First-principles data

According to PBE0-D3(BJ)//ωB97X-D3(BJ), the OH⁻ + OH channel of DEA to gaseous H2O2 (parent molecule: hydrogen peroxide) (remark: not checked against measurements) has a thermochemical threshold energy at 0 K of 0.41 eV.
At the PBE0-D3(BJ)//ωB97X-D3(BJ) level, the gas-phase dissociative ionization e⁻ + SnH2(NMe3) → SnH(NMe3) + H⁺ + 2 e⁻ (remark: not checked against measurements) shows a thermochemical threshold energy at 0 K of 16.29 eV.
At the PBE0-D3(BJ)//ωB97X-D3(BJ) level, the gas-phase dissociative electron attachment e⁻ + MoCpCl(CO) → MoCl(CO) + Cp⁻ (remark: not checked against measurements) shows a thermochemical threshold energy at 0 K of 1.99 eV.
At the CCSD(T)//ωB97X-D3(BJ) level, the ReO(OH) + O⁺ + 2e⁻ channel in the electron ionization of gas-phase ReO2(OH) (remark: not checked against measurements; a large triples correction) shows a thermochemical threshold energy at 0 K of 20.49 eV.
According to B2GP-PLYP-D3(BJ)//ωB97X-D3(BJ), the gas-phase dissociative electron attachment e⁻ + AlMe3(NMe3) → AlMe2(NMe3)⁻ + CH3 (remark: not checked against measurements) has a thermochemical threshold energy at 0 K of 3.59 eV.
According to r²SCAN-D4//ωB97X-D3(BJ), dissociative electron capture by gaseous WCl5(OH2) to form the WCl5⁻ anion and neutral H2O (remark: not checked against measurements) has a thermochemical threshold energy at 0 K of -2.49 eV.
According to PBE0-D3(BJ)//ωB97X-D3(BJ), dissociative electron capture by gaseous Ru(OH)2 to form the Ru(OH)⁻ anion and neutral OH (remark: not checked against measurements; a ground state's spin is unsure) has a thermochemical threshold energy at 0 K of 3.05 eV.
At the PBE0-D3(BJ)//ωB97X-D3(BJ) level, the gas-phase dissociative electron attachment e⁻ + ZrCpMe → ZrMe + Cp⁻ (remark: not checked against measurements; a ground state's spin is unsure) shows a thermochemical threshold energy at 0 K of 2.89 eV.